Sc$_{2}$MgAg$_{2}$Au$_{2}$In (space group P$\bar{4}$m2) by r2SCAN → Sc 3d contribution to N(E$_{F}$) in states per eV per Sc atom 1.03, Ag 4d contribution to N(E$_{F}$) in states per eV per Ag atom 0.056, Au 5d contribution to N(E$_{F}$) in states per eV per Au atom 0.076, In 5s contribution to N(E$_{F}$) in states per eV per In atom 0.031, In 5p contribution to N(E$_{F}$) in states per eV per In atom 0.35
YSc$_{2}$Mg$_{3}$ (space group P4/mmm) by r2SCAN → Y 4d contribution to N(E$_{F}$) in states per eV per Y atom 1.53, Sc 3d contribution to N(E$_{F}$) in states per eV per Sc atom 1.57
ZrPd$_{6}$Te (space group P4/mmm) by r2SCAN → Zr 4d contribution to N(E$_{F}$) in states per eV per Zr atom 0.53, Pd 4d contribution to N(E$_{F}$) in states per eV per Pd atom 0.34, Te 5s contribution to N(E$_{F}$) in states per eV per Te atom 0.027, Te 5p contribution to N(E$_{F}$) in states per eV per Te atom 1.09
Mo2Zn9Ga3 (space group P-3m1) by r2SCAN → Mo 4d contribution to N(E$_{F}$) in states per eV per Mo atom 0.54, Zn 3d contribution to N(E$_{F}$) in states per eV per Zn atom 0.007, Ga 4s contribution to N(E$_{F}$) in states per eV per Ga atom 0.020, Ga 4p contribution to N(E$_{F}$) in states per eV per Ga atom 0.31